Within DFT (r2SCAN), a dilute solid solution of zinc in ordered W0.5Mo0.5 (Fd-3m) is found to have a heat of solution of Zn of 0.85 eV, a heat of solution of Zn at saturation of 0.95 eV and a change of volume by one atom of Zn of -1.9 Å³.
Ag2CuSbS4 (Pmn2_1) was studied in hybrid DFT (HSE06), where its energy of formation equals -0.2 eV per atom.
Within r2SCAN+rVV10, HgBi2 (P-3m1) is found to have a shear modulus of 12 GPa and a Young's modulus of 30 GPa.
Ho3Pt2Ga9 (Immm) was studied in DFT (r2SCAN), where its bulk modulus equals 101 GPa.
W11Al4 (P-1) was studied in DFT (r2SCAN), where its bulk modulus equals 244 GPa.
Interstitial H in YZrN2 (R-3m) was studied in revTPSS, where its binding energy of one added H atom equals -0.98 eV, its volume that one added H atom takes up equals 3.4 Å³ and its change of the cell's net moment with one H atom added equals 0.00 μB.
In experiments on CuGaS2 (I-42d), the density is 4.35 g/cm³ (chalcopyrite). Within DFT (r2SCAN), chalcopyrite CuGaS2 (I-42d) is found to have a density of 4.41 g/cm³ and a cohesive energy of 3.87 eV/atom.
Within DFT (r2SCAN), TaGa (Cmcm) is found to have a volume of 16 Å³ per atom.